compound; case; functional; remark; result
bare Pt(111); "reaction C4H9S* + H2O → BuSH + OH* at a full inhibitor layer of butanethiol (bound by BuSH → C4H9S* + ½ H2; 5.4 per nm²), 1.67 nm² cell"; r2SCAN+rVV10; the reference surface relaxed to a lower form; "Bader charge of the reacting S atom at the transition state -0.06 e; Bader charge of the reacting O atom at the transition state -1.05 e; Bader charge of the reacting H atom at the transition state 0.21 e"
w-CoO(0001) with a bridging OH density of 5.7 × 10¹⁴ cm⁻² (Co native oxide model); "reaction C4H9S* + H2O → BuSH + OH* at a full inhibitor layer of butanethiol (bound by BuSH + OH* → C4H9S* + H2O; 5.7 per nm²), in-plane cell area 1.40 nm²"; r2SCAN+rVV10; -; "Bader charge of the reacting S atom at the transition state -0.40 e; Bader charge of the reacting O atom at the transition state -1.22 e; Bader charge of the reacting H atom at the transition state 0.34 e"
bare cubic TaN(100), distorted; "reaction BuSH → SBu* + H* (by S-H scission, on the surface's metal atoms; BuSH = butanethiol), in-plane cell area 1.54 nm²"; r2SCAN+rVV10; "a structure isn't fully relaxed; the ideal slab's distortion is peculiar to this cell"; "Bader charge of the reacting S atom at the transition state -0.28 e; Bader charge of the reacting H atom at the transition state -0.10 e"
a-Si3N4 with an areal density of 4.3 per nm² for NH2 and 4.3 per nm² for NH; "reaction [C2H5S2]* + Ru(tmm)(CO)3 → [C2H5S2]Ru(tmm)(CO)2* + CO (Ru(tmm)(CO)3 = tricarbonyl(trimethylenemethane)ruthenium) at a full inhibitor layer of 1,2-ethanedithiol (bound by ethanedithiol + NH2* → C2H5S2* + NH3; 3.4 per nm²), less one molecule per cell,, in-plane cell area 1.16 nm²"; r2SCAN+rVV10; "an unconfirmed saddle; one patch of a glass that a learned potential made; the reference layer relaxed to a lower form; the slab has a lower form"; "Bader charge of the reacting S atom at the transition state 0.02 e; Bader charge of the reacting Ru atom at the transition state 0.85 e; Bader charge of the reacting C atom at the transition state 1.10 e"
bare (110) face of tungsten; "reaction C2H5S* + H2 → C2H6S + H* at a full inhibitor layer of diethyl sulfide (bound by Et2S → C2H5S* + C2H5*; 2.7 per nm²), in-plane cell area 1.48 nm²"; r2SCAN+rVV10; "the reference surface relaxed to a lower form; the saddle covers only an earlier part of the step"; Bader charge of the reacting S atom at the transition state -0.73 e